GaSc3Y3N7 [R3m]
functional: PET-OMat-S (machine-learned potential)
formation energy: -1.6 eV per atom

Cu5Pt [C2/m]
functional: PBEsol
remark: doubtful: it includes the strain energy of another functional's geometry
formation energy: -0.1 eV per atom

In3SbBi2 [Pmm2]
functional: PBE
remark: doubtful: it includes the strain energy of another functional's geometry
formation energy: 0.0 eV per atom

ZrHfSr2O6 [P4/mbm]
functional: LDA
formation energy: -3.9 eV per atom

BiSnCuPd [P3m1]
functional: WC
remark: doubtful: it includes the strain energy of another functional's geometry
formation energy: -0.2 eV per atom

GaPt6As [P4/mmm]
functional: PBE
formation energy: -0.2 eV per atom

Ti3Al3C5 [P63/mmc]
functional: PBE
remark: doubtful: it includes the strain energy of another functional's geometry
formation energy: -0.5 eV per atom

AlRu2BiO6 [R3]
functional: LDA
remark: doubtful: it includes the strain energy of another functional's geometry
formation energy: -1.6 eV per atom

Pb5C4Ge [R3m]
functional: PET-MAD-S 1.6 (machine-learned potential)
formation energy: 1.3 eV per atom

ordered W0.5Mo0.5O3 [P4/mmm]
functional: PBE
formation energy: -2.0 eV per atom

Re2Mo2SSe7 [P3m1]
functional: rev-vdW-DF2
formation energy: -0.4 eV per atom

MoTaSe3Te [P3m1]
functional: PBE+rVV10L
remark: doubtful: it includes the strain energy of another functional's geometry
formation energy: -0.6 eV per atom

MgGeZn2O4 [P-42m]
functional: PBE
formation energy: -1.5 eV per atom

TiZrHf2O8 [I-4]
functional: PBE
remark: doubtful: it includes the strain energy of another functional's geometry
formation energy: -3.4 eV per atom

ordered Ge0.5Si2.5N4 [I-4]
functional: PET-MAD-S 1.6 (machine-learned potential)
formation energy: -1.0 eV per atom

Cd2SeTe [P-3m1]
functional: PET-MAD-S 1.6 (machine-learned potential)
formation energy: -0.5 eV per atom